Simulation summary

[r2SCAN on HSE06 geometries] m-ZrO2, complex formed by a La dopant on a Zr site and a Cl dopant on an O site, charge -1, spin 1/2, on the O site with 3 Zr at a mean 2.09 Å, about C1 symmetry, nucleus: O with 4 Zr at 2.11 to 2.38 Å, 2.13 Å from the atom with the most spin (remark: in a test radical the isotropic part was over 25% off the all-electron value): isotropic ¹⁷O HFCC = -1.84 MHz, uniaxial hyperfine constant b of the oxygen-17 nucleus (A∥ = a + 2b) = -5.62 MHz
[DD-PBE0 on HSE06 geometries] alpha-Al2O3 in R-3c, interstitial Ni, charge -1, spin 1/2, about C1 symmetry, nucleus: O with 3 Al at 1.81 to 1.94 Å and 1 Ni at 1.98 Å, 1.98 Å from the atom with the most spin (remark: this charge is never the stable one): isotropic ¹⁷O HFCC = -111 MHz, uniaxial hyperfine constant b of the oxygen-17 nucleus (A∥ = a + 2b) = -10.7 MHz, ¹⁷O quadrupolar coupling constant CQ = 2.05 MHz, atomic spin population (Voronoi partitioning) = 0.069 electrons